KNaS in Pnma, interstitial Na, in the growth that favours it most
functional: r²SCAN with HSE06 band edges
defect formation enthalpy with the Fermi energy at midgap: 0.36 eV

MgCd4Se5 (magnesium cadmium selenide) in No. 82, missing selenium atom (V_{Se}), 2c site (0, 0.5, 0.25), most favorable growth conditions for this defect
functional: r²SCAN+rVV10 with HSE06 band edges
remark: further charges may be stable
defect formation enthalpy with the Fermi energy at midgap: 1.34 eV

CaSi(BO3)2 in No. 148, germanium substitutional on boron (Ge_{B}), under the most favorable growth conditions for the defect
functional: r²SCAN with HSE06 band edges
defect formation enthalpy with the Fermi energy at midgap: 1.69 eV

barium hexafluorostannate (BaSnF6) in No. 148, hydrogen interstitial (H_{i}), under the most favorable growth conditions for the defect
functional: r²SCAN with HSE06 band edges
defect formation enthalpy with the Fermi energy at midgap: 0.30 eV